We ran HSE06 on the vacancy–P complex (VO–PSi) in zircon-type HfSiO4 (minimum-energy configuration at every charge state) (remark: not checked against measurements) and found that its ε(+1/-1) − E_VBM at ΔV/V = -1.5% (hydrostatic) is 5.817 eV, its ε(+1/-1) − E_VBM at ΔV/V = +1.5% (hydrostatic) is 5.702 eV, its CTL (+1/-1) referenced to the valence band edge, -2% in-plane biaxial strain on (001) is 5.797 eV, its thermodynamic transition level (+1/-1) relative to the valence band maximum, uniaxial stress along [100] giving -1% strain, energetically preferred orientation is 5.776 eV and its thermodynamic transition level (+1/-1) relative to the valence band maximum, uniaxial stress along [100] giving +1% strain, energetically preferred orientation is 5.757 eV.

When the H–vacancy complex (H_i–Vac_Zn) in wurtzite ZnO (P6_3mc, no. 186) (minimum-energy configuration at every charge state) is calculated with HSE06 (remark: not checked against measurements), the ε(0/-1) − E_VBM at ΔV/V = -1.5% (hydrostatic) is 0.664 eV, the ε(0/-1) − E_VBM at ΔV/V = +1.5% (hydrostatic) is 0.727 eV, the CTL (0/-1) referenced to the valence band edge, -2% in-plane biaxial strain on (001) is 0.631 eV, the CTL (0/-1) referenced to the valence band edge, +2% in-plane biaxial strain on (001) is 0.761 eV, the thermodynamic transition level (0/-1) relative to the valence band maximum, uniaxial stress along [100] giving -1% strain, energetically preferred orientation is 0.673 eV and the thermodynamic transition level (0/-1) relative to the valence band maximum, uniaxial stress along [100] giving +1% strain, energetically preferred orientation is 0.691 eV.

We ran HSE06 on a Cl interstitial defect (Cl_i) in diamond cubic Si (Fd-3m, no. 227) (minimum-energy configuration at every charge state) and found that its ε(+1/0) − E_VBM at ΔV/V = -1.5% (hydrostatic) is 1.029 eV, its ε(+1/0) − E_VBM at ΔV/V = +1.5% (hydrostatic) is 1.071 eV, its ε(+1/0) − E_VBM at -2% (001) biaxial strain, lowest-energy orientation is 0.885 eV, its thermodynamic transition level (+1/0) relative to the valence band maximum, uniaxial stress along [110] giving -1% strain, energetically preferred orientation is 0.977 eV and its thermodynamic transition level (+1/0) relative to the valence band maximum, uniaxial stress along [110] giving +1% strain, energetically preferred orientation is 1.031 eV.

When the N–P complex (N_i–P_N) in wurtzite GaN (minimum-energy configuration at every charge state) is calculated with HSE06 (remark: not checked against measurements), the ε(+1/0) − E_VBM at ΔV/V = -1.5% (hydrostatic) is 1.950 eV, the ε(+1/0) − E_VBM at ΔV/V = +1.5% (hydrostatic) is 1.815 eV, the CTL (+1/0) referenced to the valence band edge, -2% in-plane biaxial strain on (001) is 1.871 eV, the CTL (+1/0) referenced to the valence band edge, +2% in-plane biaxial strain on (001) is 1.814 eV, the thermodynamic transition level (+1/0) relative to the valence band maximum, uniaxial stress along [100] giving -1% strain, energetically preferred orientation is 1.832 eV and the thermodynamic transition level (+1/0) relative to the valence band maximum, uniaxial stress along [100] giving +1% strain, energetically preferred orientation is 1.870 eV.

We ran HSE06 on a Mo dopant on an Al site (MoAl) in α-Al2O3 (minimum-energy configuration at every charge state) (remark: the supercell may bias an open shell's anisotropy; not checked against measurements) and found that its ε(0/-1) − E_VBM at ΔV/V = -1.5% (hydrostatic) is 6.721 eV, its ε(0/-1) − E_VBM at ΔV/V = +1.5% (hydrostatic) is 6.635 eV, its CTL (0/-1) referenced to the valence band edge, -2% in-plane biaxial strain on (001) is 6.747 eV, its CTL (0/-1) referenced to the valence band edge, +2% in-plane biaxial strain on (001) is 6.331 eV, its Fermi level above E_V at which the stable charge state changes between 0 and -1, at -1% strain under uniaxial stress along [100] is 6.670 eV and its Fermi level above E_V at which the stable charge state changes between 0 and -1, at +1% strain under uniaxial stress along [100] is 6.618 eV.

We ran HSE06 on the H–vacancy complex (H_i–Vac_O) in sinoite (Si2N2O) (minimum-energy configuration at every charge state) (remark: the supercell may bias an open shell's anisotropy; not checked against measurements) and found that its ε(-1/-2) − E_VBM at ΔV/V = -1.5% (hydrostatic) is 6.495 eV, its ε(-1/-2) − E_VBM at ΔV/V = +1.5% (hydrostatic) is 6.361 eV, its CTL (-1/-2) referenced to the valence band edge, -2% in-plane biaxial strain on (001) is 6.633 eV, its CTL (-1/-2) referenced to the valence band edge, +2% in-plane biaxial strain on (001) is 6.177 eV, its Fermi level above E_V at which the stable charge state changes between -1 and -2, at -1% strain under uniaxial stress along [100] is 6.487 eV and its Fermi level above E_V at which the stable charge state changes between -1 and -2, at +1% strain under uniaxial stress along [100] is 6.357 eV.

We ran HSE06 on a C dopant on a N site (CN) in β-Si3N4 (minimum-energy configuration at every charge state) (remark: the supercell may bias an open shell's anisotropy; not checked against measurements) and found that its ε(+1/0) − E_VBM at ΔV/V = -1.5% (hydrostatic) is 1.207 eV, its ε(+1/0) − E_VBM at ΔV/V = +1.5% (hydrostatic) is 1.074 eV, its CTL (+1/0) referenced to the valence band edge, -2% in-plane biaxial strain on (001) is 1.060 eV, its CTL (+1/0) referenced to the valence band edge, +2% in-plane biaxial strain on (001) is 1.278 eV, its thermodynamic transition level (+1/0) relative to the valence band maximum, uniaxial stress along [100] giving -1% strain, energetically preferred orientation is 1.121 eV and its thermodynamic transition level (+1/0) relative to the valence band maximum, uniaxial stress along [100] giving +1% strain, energetically preferred orientation is 1.154 eV.

When a Ti dopant on a Zr site (TiZr) in monoclinic ZrO2 (minimum-energy configuration at every charge state) is calculated with HSE06 (remark: the supercell may bias an open shell's anisotropy; not checked against measurements), the ε(0/-1) − E_VBM at ΔV/V = -1.5% (hydrostatic) is 3.821 eV, the ε(0/-1) − E_VBM at ΔV/V = +1.5% (hydrostatic) is 3.708 eV, the CTL (0/-1) referenced to the valence band edge, -2% in-plane biaxial strain on (001) is 4.006 eV, the CTL (0/-1) referenced to the valence band edge, +2% in-plane biaxial strain on (001) is 3.584 eV, the Fermi level above E_V at which the stable charge state changes between 0 and -1, at -1% strain under uniaxial stress along [100] is 3.804 eV and the Fermi level above E_V at which the stable charge state changes between 0 and -1, at +1% strain under uniaxial stress along [100] is 3.695 eV.

When the H–In complex (H_i–In_Sn) in rutile SnO2 (P4_2/mnm, no. 136) (minimum-energy configuration at every charge state) is calculated with HSE06 (remark: the supercell may bias an open shell's anisotropy; not checked against measurements), the ε(+1/0) − E_VBM at ΔV/V = -1.5% (hydrostatic) is 0.233 eV, the ε(+1/0) − E_VBM at ΔV/V = +1.5% (hydrostatic) is 0.277 eV, the CTL (+1/0) referenced to the valence band edge, -2% in-plane biaxial strain on (001) is 0.237 eV, the CTL (+1/0) referenced to the valence band edge, +2% in-plane biaxial strain on (001) is 0.286 eV, the thermodynamic transition level (+1/0) relative to the valence band maximum, uniaxial stress along [100] giving -1% strain, energetically preferred orientation is 0.256 eV and the thermodynamic transition level (+1/0) relative to the valence band maximum, uniaxial stress along [100] giving +1% strain, energetically preferred orientation is 0.261 eV.

We ran HSE06 on an yttrium–oxygen divacancy (VY–VO) in bixbyite Y2O3 (minimum-energy configuration at every charge state) (remark: the supercell may bias an open shell's anisotropy; not checked against measurements) and found that its ε(-2/-3) − E_VBM at ΔV/V = -1.5% (hydrostatic) is 5.482 eV, its ε(-2/-3) − E_VBM at ΔV/V = +1.5% (hydrostatic) is 5.374 eV, its ε(-2/-3) − E_VBM at -2% (001) biaxial strain, lowest-energy orientation is 5.477 eV, its ε(-2/-3) − E_VBM at +2% (001) biaxial strain, lowest-energy orientation is 5.333 eV, its thermodynamic transition level (-2/-3) relative to the valence band maximum, uniaxial stress along [110] giving -1% strain, energetically preferred orientation is 5.429 eV and its thermodynamic transition level (-2/-3) relative to the valence band maximum, uniaxial stress along [110] giving +1% strain, energetically preferred orientation is 5.390 eV.

We ran HSE06 on Hf on Mg's site in MgO (Fm-3m) (in its lowest form at each charge) (remark: the supercell may bias an open shell's anisotropy; not checked against measurements) and found that its ε(+1/0) − E_VBM at ΔV/V = -1.5% (hydrostatic) is 6.378 eV, its ε(+1/0) − E_VBM at ΔV/V = +1.5% (hydrostatic) is 6.342 eV, its ε(+1/0) − E_VBM at -2% (001) biaxial strain, lowest-energy orientation is 6.310 eV, its thermodynamic transition level (+1/0) relative to the valence band maximum, uniaxial stress along [110] giving -1% strain, energetically preferred orientation is 6.313 eV and its thermodynamic transition level (+1/0) relative to the valence band maximum, uniaxial stress along [110] giving +1% strain, energetically preferred orientation is 6.285 eV.

We ran HSE06 on a Ti dopant on a Si site (TiSi) in 4H-SiC (minimum-energy configuration at every charge state) (remark: not checked against measurements) and found that its ε(0/-1) − E_VBM at ΔV/V = -1.5% (hydrostatic) is 3.059 eV, its ε(0/-1) − E_VBM at ΔV/V = +1.5% (hydrostatic) is 2.956 eV, its CTL (0/-1) referenced to the valence band edge, +2% in-plane biaxial strain on (001) is 2.766 eV, its thermodynamic transition level (0/-1) relative to the valence band maximum, uniaxial stress along [100] giving -1% strain, energetically preferred orientation is 2.952 eV and its thermodynamic transition level (0/-1) relative to the valence band maximum, uniaxial stress along [100] giving +1% strain, energetically preferred orientation is 2.928 eV.

When a vacancy of B next to a vacancy of N in BN (F-43m) (in its lowest form at each charge) is calculated with HSE06 (remark: not checked against measurements), the ε(0/-1) − E_VBM at ΔV/V = -1.5% (hydrostatic) is 2.046 eV, the ε(0/-1) − E_VBM at ΔV/V = +1.5% (hydrostatic) is 2.418 eV, the ε(0/-1) − E_VBM at +2% (001) biaxial strain, lowest-energy orientation is 2.384 eV, the thermodynamic transition level (0/-1) relative to the valence band maximum, uniaxial stress along [110] giving -1% strain, energetically preferred orientation is 2.074 eV and the thermodynamic transition level (0/-1) relative to the valence band maximum, uniaxial stress along [110] giving +1% strain, energetically preferred orientation is 2.317 eV.

We ran HSE06 on a Cr dopant on a Si site (CrSi) in quartz (SiO2) (P3_221, no. 154) (minimum-energy configuration at every charge state) (remark: the supercell may bias an open shell's anisotropy; not checked against measurements) and found that its ε(0/-1) − E_VBM at ΔV/V = -1.5% (hydrostatic) is 4.654 eV, its ε(0/-1) − E_VBM at ΔV/V = +1.5% (hydrostatic) is 4.584 eV, its CTL (0/-1) referenced to the valence band edge, -2% in-plane biaxial strain on (001) is 4.741 eV, its CTL (0/-1) referenced to the valence band edge, +2% in-plane biaxial strain on (001) is 4.475 eV, its thermodynamic transition level (0/-1) relative to the valence band maximum, uniaxial stress along [100] giving -1% strain, energetically preferred orientation is 4.626 eV and its thermodynamic transition level (0/-1) relative to the valence band maximum, uniaxial stress along [100] giving +1% strain, energetically preferred orientation is 4.562 eV.

We ran HSE06 on Fe on La's site in hexagonal La2O3 (P-3m1) (in its lowest form at each charge) (remark: the supercell may bias an open shell's anisotropy; not checked against measurements) and found that its ε(+1/0) − E_VBM at ΔV/V = -1.5% (hydrostatic) is 0.673 eV, its ε(+1/0) − E_VBM at ΔV/V = +1.5% (hydrostatic) is 0.691 eV, its CTL (+1/0) referenced to the valence band edge, +2% in-plane biaxial strain on (001) is 0.664 eV, its thermodynamic transition level (+1/0) relative to the valence band maximum, uniaxial stress along [100] giving -1% strain, energetically preferred orientation is 0.658 eV and its thermodynamic transition level (+1/0) relative to the valence band maximum, uniaxial stress along [100] giving +1% strain, energetically preferred orientation is 0.703 eV.

When a Cl dopant on an As site (ClAs) in ZB GaAs (minimum-energy configuration at every charge state) is calculated with HSE06, the ε(+2/0) − E_VBM at ΔV/V = -1.5% (hydrostatic) is 1.066 eV, the ε(+2/0) − E_VBM at ΔV/V = +1.5% (hydrostatic) is 1.138 eV, the ε(+2/0) − E_VBM at -2% (001) biaxial strain, lowest-energy orientation is 0.819 eV, the thermodynamic transition level (+2/0) relative to the valence band maximum, uniaxial stress along [110] giving -1% strain, energetically preferred orientation is 0.968 eV and the thermodynamic transition level (+2/0) relative to the valence band maximum, uniaxial stress along [110] giving +1% strain, energetically preferred orientation is 1.065 eV.

When the vacancy–F complex (VO–FO) in ordered Hf0.5Zr0.5O2 (Pc, no. 7) (atomically ordered alloy, global-minimum geometry for each charge state q) is calculated with HSE06 (remark: the supercell may bias an open shell's anisotropy; its two charges lie on unlike sites or axes; not checked against measurements), the ε(0/-3) − E_VBM at ΔV/V = -1.5% (hydrostatic) is 5.158 eV, the ε(0/-3) − E_VBM at ΔV/V = +1.5% (hydrostatic) is 5.068 eV, the CTL (0/-3) referenced to the valence band edge, -2% in-plane biaxial strain on (001) is 5.104 eV, the CTL (0/-3) referenced to the valence band edge, +2% in-plane biaxial strain on (001) is 5.107 eV, the Fermi level above E_V at which the stable charge state changes between 0 and -3, at -1% strain under uniaxial stress along [100] is 5.077 eV and the Fermi level above E_V at which the stable charge state changes between 0 and -3, at +1% strain under uniaxial stress along [100] is 5.140 eV.

When a B interstitial defect (B_i) in monoclinic HfO2 (P2_1/c, no. 14) (minimum-energy configuration at every charge state) is calculated with HSE06 (remark: not checked against measurements), the ε(+3/+1) − E_VBM at ΔV/V = -1.5% (hydrostatic) is 3.892 eV, the ε(+3/+1) − E_VBM at ΔV/V = +1.5% (hydrostatic) is 3.940 eV, the CTL (+3/+1) referenced to the valence band edge, -2% in-plane biaxial strain on (001) is 4.078 eV, the CTL (+3/+1) referenced to the valence band edge, +2% in-plane biaxial strain on (001) is 3.809 eV, the Fermi level above E_V at which the stable charge state changes between +3 and +1, at -1% strain under uniaxial stress along [100] is 3.975 eV and the Fermi level above E_V at which the stable charge state changes between +3 and +1, at +1% strain under uniaxial stress along [100] is 3.843 eV.

When an Os dopant on a Ga site (OsGa) in β-Ga2O3 (C2/m, no. 12) (minimum-energy configuration at every charge state) is calculated with HSE06 (remark: the supercell may bias an open shell's anisotropy; not checked against measurements), the ε(+2/+1) − E_VBM at ΔV/V = -1.5% (hydrostatic) is 1.865 eV, the ε(+2/+1) − E_VBM at ΔV/V = +1.5% (hydrostatic) is 1.888 eV, the CTL (+2/+1) referenced to the valence band edge, -2% in-plane biaxial strain on (001) is 1.906 eV, the CTL (+2/+1) referenced to the valence band edge, +2% in-plane biaxial strain on (001) is 1.760 eV, the Fermi level above E_V at which the stable charge state changes between +2 and +1, at -1% strain under uniaxial stress along [100] is 1.879 eV and the Fermi level above E_V at which the stable charge state changes between +2 and +1, at +1% strain under uniaxial stress along [100] is 1.871 eV.

We ran HSE06 on a Bi dopant on a Ti site (BiTi) in anatase (TiO2) (minimum-energy configuration at every charge state) (remark: not checked against measurements) and found that its ε(+1/-1) − E_VBM at ΔV/V = -1.5% (hydrostatic) is 2.767 eV and its Fermi level above E_V at which the stable charge state changes between +1 and -1, at -1% strain under uniaxial stress along [100] is 2.717 eV.

When an In vacancy defect (VIn) in zinc-blende InP (F-43m, no. 216) (minimum-energy configuration at every charge state) is calculated with HSE06, the ε(-2/-3) − E_VBM at ΔV/V = -1.5% (hydrostatic) is 0.899 eV, the ε(-2/-3) − E_VBM at ΔV/V = +1.5% (hydrostatic) is 0.953 eV, the ε(-2/-3) − E_VBM at -2% (001) biaxial strain, lowest-energy orientation is 0.834 eV, the ε(-2/-3) − E_VBM at +2% (001) biaxial strain, lowest-energy orientation is 0.838 eV, the thermodynamic transition level (-2/-3) relative to the valence band maximum, uniaxial stress along [110] giving -1% strain, energetically preferred orientation is 0.882 eV and the thermodynamic transition level (-2/-3) relative to the valence band maximum, uniaxial stress along [110] giving +1% strain, energetically preferred orientation is 0.914 eV.

When an Au dopant on a Ga site (AuGa) in ZnGaInO4 (P2/m, no. 10) (ordered cation arrangement, most stable geometry at each charge q) is calculated with HSE06 (remark: the supercell may bias an open shell's anisotropy; not checked against measurements), the ε(0/-1) − E_VBM at ΔV/V = -1.5% (hydrostatic) is 2.560 eV, the ε(0/-1) − E_VBM at ΔV/V = +1.5% (hydrostatic) is 2.504 eV, the CTL (0/-1) referenced to the valence band edge, -2% in-plane biaxial strain on (001) is 2.639 eV, the CTL (0/-1) referenced to the valence band edge, +2% in-plane biaxial strain on (001) is 2.409 eV, the Fermi level above E_V at which the stable charge state changes between 0 and -1, at -1% strain under uniaxial stress along [100] is 2.561 eV and the Fermi level above E_V at which the stable charge state changes between 0 and -1, at +1% strain under uniaxial stress along [100] is 2.488 eV.

We ran HSE06 on the vacancy–Zr complex (VN–ZrAl) in w-AlN (minimum-energy configuration at every charge state) (remark: not checked against measurements) and found that its ε(+1/0) − E_VBM at ΔV/V = -1.5% (hydrostatic) is 3.293 eV, its ε(+1/0) − E_VBM at ΔV/V = +1.5% (hydrostatic) is 3.269 eV, its CTL (+1/0) referenced to the valence band edge, -2% in-plane biaxial strain on (001) is 3.518 eV, its CTL (+1/0) referenced to the valence band edge, +2% in-plane biaxial strain on (001) is 3.048 eV, its thermodynamic transition level (+1/0) relative to the valence band maximum, uniaxial stress along [100] giving -1% strain, energetically preferred orientation is 3.338 eV and its thermodynamic transition level (+1/0) relative to the valence band maximum, uniaxial stress along [100] giving +1% strain, energetically preferred orientation is 3.211 eV.

When an oxygen divacancy (VO–VO) in zircon (ZrSiO4) (minimum-energy configuration at every charge state) is calculated with HSE06 (remark: the supercell may bias an open shell's anisotropy; not checked against measurements), the ε(+1/0) − E_VBM at ΔV/V = -1.5% (hydrostatic) is 3.915 eV, the ε(+1/0) − E_VBM at ΔV/V = +1.5% (hydrostatic) is 3.971 eV, the CTL (+1/0) referenced to the valence band edge, -2% in-plane biaxial strain on (001) is 3.877 eV, the CTL (+1/0) referenced to the valence band edge, +2% in-plane biaxial strain on (001) is 3.997 eV, the thermodynamic transition level (+1/0) relative to the valence band maximum, uniaxial stress along [100] giving -1% strain, energetically preferred orientation is 3.959 eV and the thermodynamic transition level (+1/0) relative to the valence band maximum, uniaxial stress along [100] giving +1% strain, energetically preferred orientation is 3.989 eV.

When a vacancy of O next to a vacancy of O in wurtzite BeO (P63mc) (in its lowest form at each charge) is calculated with HSE06 (remark: not checked against measurements), the ε(+1/0) − E_VBM at ΔV/V = -1.5% (hydrostatic) is 4.037 eV, the ε(+1/0) − E_VBM at ΔV/V = +1.5% (hydrostatic) is 4.182 eV, the CTL (+1/0) referenced to the valence band edge, -2% in-plane biaxial strain on (001) is 3.955 eV, the CTL (+1/0) referenced to the valence band edge, +2% in-plane biaxial strain on (001) is 4.164 eV, the thermodynamic transition level (+1/0) relative to the valence band maximum, uniaxial stress along [100] giving -1% strain, energetically preferred orientation is 4.090 eV and the thermodynamic transition level (+1/0) relative to the valence band maximum, uniaxial stress along [100] giving +1% strain, energetically preferred orientation is 4.124 eV.

When a P dopant on a S site (PS) in zinc-blende ZnS (F-43m, no. 216) (minimum-energy configuration at every charge state) is calculated with HSE06 (remark: not checked against measurements), the ε(+1/0) − E_VBM at ΔV/V = -1.5% (hydrostatic) is 0.549 eV, the ε(+1/0) − E_VBM at ΔV/V = +1.5% (hydrostatic) is 0.761 eV, the ε(+1/0) − E_VBM at -2% (001) biaxial strain, lowest-energy orientation is 0.613 eV, the ε(+1/0) − E_VBM at +2% (001) biaxial strain, lowest-energy orientation is 0.714 eV, the thermodynamic transition level (+1/0) relative to the valence band maximum, uniaxial stress along [110] giving -1% strain, energetically preferred orientation is 0.633 eV and the thermodynamic transition level (+1/0) relative to the valence band maximum, uniaxial stress along [110] giving +1% strain, energetically preferred orientation is 0.670 eV.

We ran HSE06 on a F dopant on an O site (FO) in quartz-type GeO2 (minimum-energy configuration at every charge state) (remark: not checked against measurements) and found that its ε(+1/-1) − E_VBM at ΔV/V = -1.5% (hydrostatic) is 4.261 eV, its ε(+1/-1) − E_VBM at ΔV/V = +1.5% (hydrostatic) is 4.253 eV, its CTL (+1/-1) referenced to the valence band edge, -2% in-plane biaxial strain on (001) is 4.284 eV, its CTL (+1/-1) referenced to the valence band edge, +2% in-plane biaxial strain on (001) is 4.212 eV, its thermodynamic transition level (+1/-1) relative to the valence band maximum, uniaxial stress along [100] giving -1% strain, energetically preferred orientation is 4.266 eV and its thermodynamic transition level (+1/-1) relative to the valence band maximum, uniaxial stress along [100] giving +1% strain, energetically preferred orientation is 4.248 eV.

We ran HSE06 on a Ni dopant on an In site (NiIn) in bixbyite In2O3 (Ia-3, no. 206) (minimum-energy configuration at every charge state) (remark: the supercell may bias an open shell's anisotropy; not checked against measurements) and found that its ε(0/-1) − E_VBM at ΔV/V = -1.5% (hydrostatic) is 1.544 eV, its ε(0/-1) − E_VBM at ΔV/V = +1.5% (hydrostatic) is 1.384 eV, its ε(0/-1) − E_VBM at -2% (001) biaxial strain, lowest-energy orientation is 1.567 eV, its ε(0/-1) − E_VBM at +2% (001) biaxial strain, lowest-energy orientation is 1.393 eV, its thermodynamic transition level (0/-1) relative to the valence band maximum, uniaxial stress along [110] giving -1% strain, energetically preferred orientation is 1.514 eV and its thermodynamic transition level (0/-1) relative to the valence band maximum, uniaxial stress along [110] giving +1% strain, energetically preferred orientation is 1.471 eV.